| formula | case | theory | ΔE_sub [eV] |
|---|---|---|---|
| ordered Hf0.5Zr0.5S1.25Te0.75 | substitutional P on the S site (site 3 of 5) in a sheet, 1 in 15 | MACE-MPA-0 (machine-learned potential) | 1.76 |